crystal & space group & theory & remark & heat of formation [eV/atom] \\
\hline
tetragonal LiRb2N & No. 115 & RPA@r2SCAN & - & 0.55 \\
Mg2PdNi & P4/mmm & vdW-DF2 & doubtful: it relaxed to a cell whose proportions differ from the given one's by over 8% & -0.54 \\
Ti$_2$Ru$_4$IrAl$_3$ & P4mm, #99 & r²SCAN & - & -0.89 \\
LaOs$_2$Al$_2$B & P4/mmm, #123 & RPA@r2SCAN & doubtful: it includes the strain energy of another functional's geometry & -0.51 \\